{"compound": "gadolinium tantalum sulfide GdTaS4", "space_group": "C2/c", "method": "r2SCAN", "formation energy from the elements [eV atom⁻¹]": -1.56}